Computed values

Within DFT (PBEsol), an YPtSb(110) slab [F$\bar{4}$3m] (11.5-Å-thick slab) is found to have a surface energy of 1.31 J/m^2.

a RuNiSi$_{2}$(110) slab [P4/mmm] (6.2-Å-thick slab) was studied in DFT (PBEsol), where its surface energy equals 1.30 J/m^2.

The (11-20) surface of MgCdZn2O4 [P3m1] (5.0 Å film) was studied in DFT (PBEsol), where its surface energy equals 1.00 J/m^2.

Within DFT (PBE), the (11-20) surface of Al4P2AsSb [R3m] (8.1 Å film) is found to have a surface energy of 0.62 J/m^2.

Within DFT-LDA, the (001) surface of Na3SbS4 [I-43m] (10.7 Å film) (remark: doubtful: it includes the strain energy of another functional's geometry) is found to have a surface energy of 0.42 J/m^2.

a HfSiC$_{2}$(11$\bar{2}$0) slab [R3m] (6.6-Å-thick slab) was studied in DFT (PBEsol), where its surface energy equals 1.72 J/m^2.

Within PW91, an AgRhO$_{2}$(10$\bar{1}$0) slab [P6$_{3}$/mmc] (7.9-Å-thick slab) (remark: doubtful: it includes the strain energy of another functional's geometry) is found to have a surface energy of 1.06 J/m^2.

The (11-20) surface of HgSnCO [R3m] (3.6 Å film) was studied in DFT (r2SCAN) (remark: doubtful: it includes the strain energy of another functional's geometry), where its surface energy equals 0.64 J/m^2.

Within DFT (PBEsol), the (001) surface of Ti4VCN4 [Immm] (14.9 Å film) is found to have a surface energy of 3.00 J/m^2.

Within DFT (r2SCAN), a TaMo$_{2}$(100) slab [Fmmm] (7.9-Å-thick slab) is found to have a surface energy of 3.52 J/m^2.

Within DFT (r2SCAN), a Si$_{2}$CGe(11$\bar{2}$0) slab [P3m1] (8.7-Å-thick slab) is found to have a surface energy of 0.37 J/m^2.

Within DFT (PBEsol), the (010) surface of CrB4 [Pnnm] (5.4 Å film) is found to have a surface energy of 4.48 J/m^2.

Within DFT (PBE), a fcc In(001) slab (14.4-Å-thick slab) is found to have a surface energy of 0.32 J/m^2. When In (I4/mmm) is measured, the mean surface energy is 0.674 J/m² (high temperature, near melting point).

a CuPt-ordered In$_{0.5}$Al$_{0.5}$P(11$\bar{2}$0) slab (8.1-Å-thick slab) was studied in DFT (PBEsol) (remark: doubtful: it includes the strain energy of another functional's geometry), where its surface energy equals 0.78 J/m^2.

Within DFT (PBEsol), a WMoN(110) slab [P2/m] (7.4-Å-thick slab) (remark: doubtful: it includes the strain energy of another functional's geometry) is found to have a surface energy of 2.62 J/m^2.

Within DFT (PBEsol), a Sc$_{2}$InN$_{3}$(110) slab [I4/mmm] (6.8-Å-thick slab) is found to have a surface energy of 1.15 J/m^2.